Formula	Symmetry	System	Method	Remark	Result	observed
BaCoGa$_{6}$(100) surface	P4/mmm, #123	nonmagnetic calculation	DFT-PBEsol	-	surface energy 0.94 J/m²	-
CoRh2Zn	P4/mmm	-	DFT (r2SCAN)	-	formation energy -0.22 eV per atom	-
samarium oxide chloride (SmOCl)	P4/nmm, #129	-	DFT (r2SCAN)	4f moments left out	net magnetic moment 0.00 μB per atom	-
tin hexathiohypodiphosphate (Sn$_{2}$P$_{2}$S$_{6}$)	P$\bar{3}$1m, #162	nonmagnetic calculation	r2SCAN+rVV10	-	theoretical least direct gap 1.26 eV	-
NaGdZn6V16O48	C2	(20-1) surface	DFT (r2SCAN)	-	surface energy 0.54 J/m²	-
Ga$_{2}$AlS$_{4}$	P6$_{3}$/mmc, #194	-	hybrid DFT (HSE06)	-	theoretical least direct gap 2.61 eV; theoretical band gap with spin-orbit coupling 2.22 eV	-
Ag$_{2}$Al$_{2}$TeS$_{3}$	C2, #5	-	DFT (r2SCAN)	-	volume 23.3 Å³ per atom	-
digallium trisulfide (Ga$_{2}$S$_{3}$)	I$\bar{4}$, #82	-	r2SCAN+rVV10	-	net magnetic moment 0.00 μB per atom	-
La$_{2}$SbN	P4/nmm, #129	-	DFT (r2SCAN)	-	density 6.31 g/cm³; energy above competing phases -37 meV/atom; cohesive energy 5.39 eV/atom; states at Fermi level 0.04 per eV per atom	-
Lu2Sc4WN8	P-4m2	-	DFT (r2SCAN)	-	net magnetic moment 0.00 μB per atom	-
Mn(SeO3)(SeO4)	P-3	start: r²SCAN	DFT (r2SCAN)	-	band gap of the r2SCAN run from which G0W0 starts 1.78 eV	-
TaGe2	P6222	-	DFT (r2SCAN)	-	density 11.26 g/cm³; energy above competing phases 26 meV/atom; cohesive energy 5.44 eV/atom; states at Fermi level 0.39 per eV per atom	density 11.392 g/cm³ (CrSi2 type, X-ray density)
MgNb$_{3}$Ru$_{4}$	I4/mmm, #139	-	DFT (r2SCAN)	-	bulk modulus 228 GPa	-
La$_{2}$BiS	R$\bar{3}$m, #166	-	r2SCAN+rVV10	-	shear modulus 37 GPa; Young's modulus 93 GPa	-
Mg4SnGe11Se24	R3	-	r2SCAN+rVV10	-	shear modulus 19 GPa; Young's modulus 49 GPa	-
Sr$_{2}$HfGeO$_{6}$	I4/m, #87	-	DFT (r2SCAN)	without LO-TO splitting	highest zone-center phonon frequency 838 cm⁻¹	-